Computed values

When the aqueous cleavage of the Si-Sn bond of SiF3-SnH3 (a cluster model of SiGeSn) by OH⁻ (3 further explicit waters, etchant at 1 mol/L, associative path) is calculated with PBE0-D3(BJ)/SMD//B3LYP-D4 (remark: this method missed its lab check; the change with temperature is unreliable; rough, as its top isn't a saddle), the log10 k (Eyring, per bond, k in s⁻¹, 80 °C, 1 M etchant) is 5.9. We ran PBE0-D3(BJ)/SMD//B3LYP-D4 on the aqueous oxidation of the Ge-H bond of GeH(SiH3)2-H (a cluster model of SiGe) by H2O2 (3 further explicit waters, etchant at 1 mol/L, one-step oxidation) (remark: this method missed its lab check; the change with temperature is unreliable; B3LYP-D4 and ωB97M-V disagree, so the saddle may be misplaced; ωB97M-V's barriers for Ge and SiGe are far above those from measured etch rates) and found that its log10 k (Eyring, per bond, k in s⁻¹, 80 °C, 1 M etchant) is -7.2. When the aqueous cleavage of the Si-O bond of Si-OH at a corner of the cube Si8O12, whose other corners bear H (a cluster model of SiO2) by HF (explicit solvation by 3 further H2O, 1 mol dm⁻³ etchant, by an associative mechanism) is calculated with r2SCAN-D4/SMD//B3LYP-D4 (remark: this method missed its lab check; the change with temperature is unreliable), the log10 k (Eyring, per bond, k in s⁻¹, 80 °C, 1 M etchant) is 4.3. We ran DLPNO-CCSD(T)/CBS//B3LYP-D4 plus ωB97M-V/SMD solvation on the oxidation of the Ge–H bond in the germanium cluster model GeH(GeH3)2-H by HO2⁻ in water (concerted oxidation with 3 additional explicit waters, etchant concentration 1 mol L⁻¹) (remark: this method missed its lab check; the change with temperature is unreliable; B3LYP-D4 and ωB97M-V disagree, so the saddle may be misplaced; ωB97M-V's barriers for Ge and SiGe are far above those from measured etch rates) and found that its log10 k (Eyring, per bond, k in s⁻¹, 80 °C, 1 M etchant) is -4.3.